Calculated properties

When the reaction Mg-O + H2O → Mg-OH + H-O of one molecule with one Mg-O bond in amorphous phase of MgSiO₃ (at one 1.97 Å bond picked for a low transition state and for a low product, with the attacked Mg bonded to 4 O, and the leaving O to 1 Si and 2 Mg at angles of 91° and 141° to the bond) is calculated with r2SCAN+rVV10 (remark: this method missed its lab check on reaction energies; a learned potential made the glass; other bonds change too; the search is unsure in glasses with a metal; the attacked bond doesn't fully break), the ΔG_rxn (25 °C, each gas at 1 bar) is -0.58 eV, the ΔG_rxn (400 °C, each gas at 1 bar) is 0.03 eV and the ΔG_rxn (900 °C, each gas at 1 bar) is 0.80 eV.

When PH/RhAl(110) with mixed Al/Rh termination is calculated with RPBE//rev-vdW-DF2 (remark: the same calculation in rev-vdW-DF2 missed its lab check), the formation energy referenced to gas-phase PH₃ and H₂ is -0.75 eV.

When N replacing As in zinc-blende aluminum arsenide (neutral) is calculated with HSE06 (partly with r2SCAN force constants) + T-matrix and Boltzmann transport (remark: the same calculation in r2SCAN missed its lab check), the defect concentration giving Δκ_L/κ_L,0 = −10% at 300 K is 5.7e+18 per cm³ and the defect concentration giving Δκ_L/κ_L,0 = −50% at 300 K is 8.8e+19 per cm³.

We ran r²SCAN on Ni on Si's site in TiSi2 (Fddd) (with a the shortest axis and c the longest) and found that its relaxation volume in a 192-site supercell is 0.9 Å³, its nearest defect atom–Si distance is 2.43 Å and its Bader charge of the Ni defect atom is -0.55 e.